Computed values

Compound	Symmetry	System	Theory	Remark	Result
Cr-Co compound CrCo<sub>2</sub>	Immm	-	PBEsol	-	speed of sound (longitudinal, polycrystalline) 7.132 km s⁻¹; shear sound speed (polycrystalline) 3.973 km s⁻¹; Debye characteristic temperature from elastic data 604.9 K
Ga<sub>4</sub>NP<sub>2</sub>As	Cm	+1.2% equibiaxial strain in (001)	PBEsol	-	theoretical energy band gap 0.0 eV
AlScGe<sub>2</sub>O<sub>7</sub>	C2	-	r²SCAN	-	ε(0) 15
Mo-Rh-Al compound MoRh<sub>2</sub>Al	P4/mmm	-	PBEsol	doubtful: the average over energy may be far from the value at the Fermi level itself, and can even change the other way	electronic DOS in a window of about ±0.2 eV centered on the Fermi energy 0.378 states/eV per atom; mean Fermi velocity ⟨v<sub>F</sub>⟩ 5.257 10⁵ m/s
mercury nitride (HgN<sub>2</sub>)	C2/m	-	sX-LDA	-	theoretical energy band gap 1.1 eV
In2GaBP3Sb	Amm2	-	AM05	-	volume per atom 22 Å³/atom
Li-Mg-Cu-Sn compound LiMgCuSn	F-43m	-	revTPSS	-	electronic DOS in a window of about ±0.2 eV centered on the Fermi energy 0.176 states/eV per atom; mean Fermi velocity ⟨v<sub>F</sub>⟩ 8.204 10⁵ m/s
cubic BaFeO3	Pm-3m	at 1.5 GPa	r²SCAN	without LO-TO splitting	highest Γ-point phonon frequency 455 1/cm
SrPdO3	C2/m	-	PBEsol	-	shear sound speed (polycrystalline) 2.435 km s⁻¹; Debye characteristic temperature from elastic data 342.3 K
Nb-Au compound NbAu<sub>3</sub>	P6<sub>3</sub>/mmc	-	PET-OMat-S (machine-learned potential)	-	heat of formation 0.0 eV per atom
Cu-In compound Cu<sub>3</sub>In<sub>4</sub>	R-3m	-	LDA	-	electronic DOS in a window of about ±0.2 eV centered on the Fermi energy 0.333 states/eV per atom
Ta-Pt compound TaPt	Cmcm	-3% equibiaxial strain in (010)	PBEsol	-	lowest q = 0 optical phonon frequency ν<sub>opt</sub> (minus sign if imaginary) 84.45 1/cm